Calculations on MgTlF3 [Pm-3m] with N12 yield an average ε_∞ of 2.992, a n_∞ (orientational average) of 1.730 and a double refraction (n_e − n_o) of 0.000.